formula  system  method  remark  energy change on adsorption of the intact molecule (negative if bound) [eV]
amorphous SiO2 with 4.1 OH per nm²  tetrakis(dimethylamido)hafnium adsorbed on a full inhibitor layer of butyltrihydroxysilane (bound by Si(nBu)(OH)3 + H* → SiC4H11O2* + H2O; 2.8 per nm²), 1.45 nm² cell  optB88-vdW//r2SCAN+rVV10  not checked against measurements; one patch of a glass that a learned potential made; the slab has a lower form  -1.65